Be1 Fr2 Po2 (Ibam, No. 72); r2SCAN+rVV10; energy above hull: 0.0 meV/atom; density: 6.66 g/cm³; formation energy with spin-orbit coupling: -0.668 eV/atom
Ca1 Cu6 Ga3 O21 Sr6 Y2 (Cc, No. 9); DFT (r2SCAN); formation energy: -2.29 eV/atom
Cl6 Li2 Na1 Pu1 (R3, No. 146); r2SCAN shifted to the HSE06 gap; onset of direct absorption at 1 per μm: 6.17 eV; calculated onset above band gap: 2.42 eV; onset of direct absorption at 10 per μm: 6.25 eV; direct absorption at 589 nm: 0.00 per μm; efficiency of an ideal solar cell 0.5 μm thick by direct absorption: 0.1 %
Au4 Ca1 In1 (Cmcm, No. 63); DFT (r2SCAN); quadrupole coupling size (In): 174 MHz; highest NQR line (In): 26.9 MHz
As5 La3 O12 (I-43m, No. 217); DFT (r2SCAN); mean Bader charge (La): 2.22 e; mean Bader charge (As): 1.76 e; mean Bader charge (O): -1.29 e
Hf1 Ir1 Mg1 Ni1 (F-43m, No. 216); DFT (r2SCAN); nearest neighbours (Hf–Ni): 2.72 Å; nearest neighbours (Mg–Ir): 2.72 Å; nearest neighbours (Mg–Ni): 2.72 Å
NbRu3 (I4/mmm); DFT (r2SCAN); wavelength (dip in reflectance): 400 nm; reflectance (dip in reflectance): 61 %
Ag2 Pt1 Sr5 (C2/c, No. 15); DFT (r2SCAN); volume: 36.4 Å³/atom
Ag2 In1 Sr1 (Pnma, No. 62); DFT (r2SCAN); permittivity at 633 nm (ε1): -7.3; permittivity at 633 nm (ε2): 20
BaScNpO6 (P-31c); DFT (r2SCAN); energy above hull: 76 meV/atom; cohesive energy: 6.24 eV/atom; density: 5.69 g/cm³; formation energy with spin-orbit coupling: -3.233 eV/atom
Ag6 Se2 Te1 (C2/c, No. 15); DFT (r2SCAN); electrons per atom (filled shells, Ag 4d): 9.9; band centre from the Fermi level (filled shells, Ag 4d): -4.23 eV; electrons per atom (filled shells, Te 5s): 1.8; band centre from the Fermi level (filled shells, Te 5s): -11.52 eV; electrons per atom (filled shells, Te 5p): 4.8; band centre from the Fermi level (filled shells, Te 5p): -2.84 eV
Ag1 Mn1 O8 P2 (C2/m, No. 12); GW (G0W0@r2SCAN); calculated band gap: 1.69 eV
Bi1 Pt6 Sn1 (P4/mmm, No. 123); DFT (r2SCAN); electrons per atom (filled shells, Pt 5d): 9.1; band centre from the Fermi level (filled shells, Pt 5d): -3.55 eV; electrons per atom (filled shells, Sn 5s): 1.4; band centre from the Fermi level (filled shells, Sn 5s): -8.77 eV; electrons per atom (filled shells, Sn 5p): 2.4; band centre from the Fermi level (filled shells, Sn 5p): -5.79 eV
I4 O2 Rb2 U1 (C2/m, No. 12); r2SCAN+rVV10; electron mass (along b): 40 m_e
Ag1 Gd1 Ge1 (P-62m, No. 189); DFT (r2SCAN) (remark: metallic, and in good metals electrons carry most of the heat); bulk over shear modulus: 1.67; longitudinal sound speed: 4.22 km/s; transverse sound speed: 2.44 km/s; mean sound speed: 2.70 km/s; Debye temperature: 291 K; minimum lattice thermal conductivity: 0.66 W/(m K)
Ba1 Mn2 O7 Ti2 (Imm2, No. 44); r2SCAN+U; electron effective mass: 2.60 m_e
Eu1 La1 Pt2 (Amm2, No. 38); DFT (r2SCAN); site moments (La): 0.05 μB; site moments (Eu): 6.73 μB
Ce2AsTe3 (P-4m2); r2SCAN+rVV10; formation energy: -1.47 eV/atom
Bi1 Si1 Te3 (R-3, No. 148); r2SCAN+rVV10; bulk modulus: 24 GPa
Ga2 Ir2 La1 Y1 (P-3m1, No. 164); DFT (r2SCAN); unscreened plasma energy of free electrons: 4.51 eV; least unscreened plasma energy over polarisations: 3.59 eV; lowest plasmon: 14.40 eV; sunlight absorbed by an opaque piece: 41 %; daylight through a 10 nm film: 22 %; width of hyperbolic range: 0.00 eV
RbRa2AtO6 (R-3); DFT (r2SCAN); electron density of states mass: 0.64 m_e; effective density of conduction states at 300 K: 1.3e+19 per cm³; distance to the next conduction band: 3.66 eV; hole mass: 2.9 m_e; hole density of states mass: 5.8 m_e; effective density of valence states at 300 K: 3.5e+20 per cm³
Ca1 Ni4 Sn1 (F-43m, No. 216); DFT (r2SCAN); volume: 14.2 Å³/atom
Hf1 Ir2 Mg1 (P4/mmm, No. 123); DFT (r2SCAN); interband ε2 (0.5 eV): 60; interband ε2 (0.75 eV): 41; interband ε2 (1 eV): 35; interband ε2 (1.25 eV): 32; interband ε2 (1.5 eV): 31; interband ε2 (2 eV): 23
Al1 Cr1 W2 (Immm, No. 71); DFT (r2SCAN); elastic constant (C11): 341 GPa; elastic constant (C12): 158 GPa; elastic constant (C13): 143 GPa; elastic constant (C22): 428 GPa; elastic constant (C23): 89.5 GPa; elastic constant (C33): 403 GPa